* Pt3SSe5 (P3m1): r²SCAN+rVV10 DOS within ~0.2 eV of EF 0.172 states/eV per atom
* CaAg (Cmcm), +1% biaxial strain in the (001) plane: r2SCAN DOS within ~0.2 eV of EF 0.565 states/eV per atom, ⟨vF⟩ 5.807 10⁵ m/s, strain energy 0.781 meV atom⁻¹, average in-plane stress (σxx + σyy)/2 (tensile > 0) 0.539 GPa
* tin platinum telluride (SnPt2Te6) (P-3m1, #164): rev-vdW-DF2 DOS within ~0.2 eV of EF 0.474 states/eV per atom
* platinum nickel silicide (Pt3NiSi4) (Pm, #6): WC DOS within ~0.2 eV of EF 0.268 states/eV per atom